First-principles data

Compound, Space group, Case, Method, Remark, Result
cubic Mo3Si, "Pm-3n, no. 223", migration of the In interstitial, RPBE on r²SCAN geometries, not checked against measurements, "E_m (3D) 2.76 eV; solution energy at the highest saddle point, relative to bulk In 10.33 eV"
diffusion of the interstitial O along the coincidence interface of Al3Sc(111) with two sheets of graphene, -, "coincidence lattice of 3:16 surface meshes, azimuthal rotation 30°, graphene strained by 1.8% and 1.8%", r²SCAN+rVV10, the same calculation in r2SCAN missed its lab check; an idealized interface, "barrier height for diffusive migration along [10-1] 1.13 eV; barrier height for diffusive migration along [-12-1] 1.13 eV; migration barrier along the easiest direction, referenced to bulk 0.55 eV; migration barrier in the easiest direction minus the bulk's, plus the segregation energy -1.08 eV"
cubic AlRh, "Pm-3m, no. 221", "Au diffusion via vacancies, substituting for Rh, as a complex with a vacant Rh site", optB86b-vdW on r²SCAN geometries, not checked against measurements; an upper bound; activation energies built on it missed their lab check, "E_m (3D) 3.38 eV; E_saddle,max (solute hops) − E_min (solute–vacancy pair) 2.25 eV"
Ti adatom on Si/Ti-terminated C54 TiSi2(100), -, "ideal termination, axes in increasing length a, b, c", DFT-PBEsol, the same calculation in r2SCAN missed its lab check on pure metals' adatoms; a lower path may exist; may depend on the cell's size; uses lower magnetic states in which it wasn't relaxed; this ideal face wouldn't be stable in equilibrium; the path runs obliquely to this direction, "energy barrier to migration at right angles to [0-11] 2.03 eV; E_a of diffusion ⊥ [0-11], formation energy included, stoichiometric crystal at 300 °C 2.19 eV; hopping barrier across [0-11] measured from the deepest metastable state on the hop path 1.00 eV"
orthorhombic MoN, "Pnma, no. 62", "Ge diffusion via vacancies, substituting for Mo, with an Mo vacancy partner, cell setting b < c < a", PBEsol on r²SCAN geometries, "not checked against measurements; the perfect host can distort, which makes this less sure; a structure wasn't relaxed in its final electronic state; activation energies built on it missed their lab check", "energy barrier for migration parallel to [010] 3.03 eV; upper-bound activation energy for migration in three dimensions 3.55 eV; E_saddle,max (solute hops) − E_min (solute–vacancy pair) 3.03 eV"
hexagonal MoC, "P-6m2, no. 187", "Ni diffusion via vacancies, substituting for Mo, as a complex with a vacant Mo site", PBEsol on r²SCAN geometries, not checked against measurements; activation energies built on it missed their lab check, "migration barrier within the (001) plane 2.92 eV; upper-bound activation energy for migration in three dimensions 3.47 eV; E_saddle,max (solute hops) − E_min (solute–vacancy pair) 2.06 eV"
IrSi, Pnma, "Mn migration by the interstitial mechanism, axes b < a < c", DFT (r2SCAN), not checked against measurements, "energy barrier for migration parallel to [010] 1.35 eV; migration barrier within the (100) plane 1.40 eV; E_m (3D) 1.75 eV; solution energy at the highest saddle point, relative to bulk Mn 2.90 eV"
orthorhombic TiSi, "Pnma, no. 62", "migration of the vanadium interstitial, axes b < c < a", RPBE on r²SCAN geometries, not checked against measurements, "energy barrier for migration parallel to [010] 0.44 eV; E_m (3D) 0.65 eV; solution energy at the highest saddle point, relative to bulk V 4.83 eV"
diffusion of the pair of substitutional Ag and a vacancy on Ni sites in bulk CsCl-type NiAl, -, -, DFT-PBEsol, not checked against measurements, E_m 2.59 eV
hexagonal TaSi2, "P6_222, no. 180", migration of the Ir interstitial, PBEsol on r²SCAN geometries, not checked against measurements, "energy barrier for migration parallel to [100] 1.93 eV; E_m (3D) 2.33 eV; solution energy at the highest saddle point, relative to bulk Ir 4.67 eV"
trigonal Al3Ni2, "P-3m1, no. 164", "Sc diffusion via vacancies, substituting for Al, as a complex with a vacant Al site", PBEsol on r²SCAN geometries, not checked against measurements; an upper bound; activation energies built on it missed their lab check, "migration barrier within the (001) plane 1.37 eV; upper-bound activation energy for migration in three dimensions 1.75 eV; E_saddle,max (solute hops) − E_min (solute–vacancy pair) 0.29 eV"
orthorhombic NiSi, "Pnma, no. 62", "K diffusion via vacancies, Si-site species + V_Si pair, cell setting with b < a < c", RPBE on r²SCAN geometries, not checked against measurements; an upper bound; activation energies built on it missed their lab check, "energy barrier for migration parallel to [010] 1.07 eV; upper-bound activation energy for migration in three dimensions 2.12 eV; E_saddle,max (solute hops) − E_min (solute–vacancy pair) 0.35 eV"
diffusion of the pair of substitutional Ag and a vacancy on Ru sites along the Σ5 (310)[001] symmetric tilt grain boundary in CsCl-type RuAl, -, -, DFT-PBEsol, not checked against measurements, barrier height for diffusive migration along [001] 2.95 eV
tetragonal Al3Ru2, "I4/mmm, no. 139", "Li diffusion via vacancies, substituting for Ru, as a complex with a vacant Ru site", PBEsol on r²SCAN geometries, not checked against measurements; an upper bound; activation energies built on it missed their lab check, "migration barrier within the (001) plane 3.30 eV; upper-bound activation energy for migration in three dimensions 5.96 eV; E_saddle,max (solute hops) − E_min (solute–vacancy pair) 1.73 eV"
cubic AlOs, "Pm-3m, no. 221", "Ca diffusion via vacancies, substituting for Al, as a complex with a vacant Al site", RPBE on r²SCAN geometries, not checked against measurements; an upper bound; activation energies built on it missed their lab check, "E_m (3D) 4.13 eV; E_saddle,max (solute hops) − E_min (solute–vacancy pair) 3.04 eV"
cubic AlIr, "Pm-3m, no. 221", "Bi diffusion via vacancies, substituting for Ir, as a complex with a vacant Ir site", RPBE on r²SCAN geometries, not checked against measurements; an upper bound; activation energies built on it missed their lab check, "E_m (3D) 3.62 eV; E_saddle,max (solute hops) − E_min (solute–vacancy pair) 1.34 eV"
hexagonal Ti, "P6_3/mmc, no. 194", "Sc diffusion via vacancies, substituting for Ti, as a complex with a vacant Ti site", PBEsol on r²SCAN geometries, not checked against measurements; a structure wasn't relaxed in its final electronic state, "E_m (3D) 0.57 eV; E_saddle,max (solute hops) − E_min (solute–vacancy pair) 0.23 eV; solute–vacancy binding energy (positive = attractive) 0.16 eV"
NbC, Fm-3m, Mn migration by the interstitial mechanism, DFT (r2SCAN), not checked against measurements, "E_m (3D) 1.88 eV; solution energy at the highest saddle point, relative to bulk Mn 6.83 eV"
orthorhombic Ni2Si, "Pnma, no. 62", "migration of the Ge interstitial, short axis b, intermediate axis a, long axis c", PBEsol on r²SCAN geometries, not checked against measurements, "energy barrier for migration parallel to [010] 1.21 eV; E_m (3D) 1.39 eV; solution energy at the highest saddle point, relative to bulk Ge 5.27 eV; E_int − E_min, with E_int for the true interstitial and E_min for the lowest-energy form, on a host site 0.41 eV; direct interstitial hopping barrier (no intermediate substitutional configuration) 0.79 eV"
tetragonal Ti2CN, "I4_1/amd, no. 141", "migration of the Ni interstitial, ordered alloy", PBEsol on r²SCAN geometries, not checked against measurements, "energy barrier for migration parallel to [100] 1.32 eV; E_m (3D) 1.52 eV; solution energy at the highest saddle point, relative to bulk Ni 6.56 eV"
hexagonal Os, "P6_3/mmc, no. 194", "Hf diffusion via vacancies, substituting for Os, as a complex with a vacant Os site", optB86b-vdW on r²SCAN geometries, not checked against measurements, "migration barrier within the (001) plane 3.03 eV; upper-bound activation energy for migration in three dimensions 3.14 eV; E_saddle,max (solute hops) − E_min (solute–vacancy pair) 1.60 eV; solute–vacancy binding energy (positive = attractive) 0.36 eV"
hexagonal TiB2, "P6/mmm, no. 191", "Rh diffusion via vacancies, substituting for Ti, as a complex with a vacant Ti site", DFT (r2SCAN), not checked against measurements; activation energies built on it missed their lab check, "migration barrier within the (001) plane 5.41 eV; upper-bound activation energy for migration in three dimensions 8.89 eV; E_saddle,max (solute hops) − E_min (solute–vacancy pair) 3.68 eV"
cubic ZrN, "Fm-3m, no. 225", "Pd diffusion via vacancies, substituting for N, as a complex with a vacant N site", DFT (r2SCAN), not checked against measurements; activation energies built on it missed their lab check, "E_m (3D) 3.38 eV; E_saddle,max (solute hops) − E_min (solute–vacancy pair) 2.50 eV"
InP, -, "vacancy-assisted diffusion of substitutional N on P sites, path: the lowest for long-range travel, charge -1", DD-r²SCAN, -, migration energy 2.07 eV